Computed values

r²SCAN shifted to the HSE06 gap run on orthorhombic BaSr₂SnO₅ (#71) finished: n(0) = 1.88, ion-clamped dielectric constant = 3.54, index of refraction at 589 nm = 1.91, long-wavelength birefringence = 0.016, birefringence Δn at 589 nm = 0.017, Abbe's number = 38
r²SCAN+U shifted to the HSE06 gap run on monoclinic CsUCl₄ (#15) finished: n(0) = 2.41, ion-clamped dielectric constant = 5.82, long-wavelength birefringence = 1.659, birefringence Δn at 589 nm = 0.902, direct absorption edge (α = 1 μm⁻¹) = 0.87 eV, computed absorption edge offset above E_g = 0.00 eV
r²SCAN shifted to the HSE06 gap run on Rb3Dy2HoO6 (C2/m) finished: n(0) = 1.83, ion-clamped dielectric constant = 3.35, index of refraction at 589 nm = 1.86, long-wavelength birefringence = 0.062, birefringence Δn at 589 nm = 0.066, Abbe's number = 42
r²SCAN shifted to the HSE06 gap run on orthorhombic DyTmAg₂Se₄ (#35) finished: n(0) = 2.75, ion-clamped dielectric constant = 7.56, index of refraction at 589 nm = 3.06, long-wavelength birefringence = 0.076, birefringence Δn at 589 nm = 0.044, direct absorption edge (α = 1 μm⁻¹) = 2.36 eV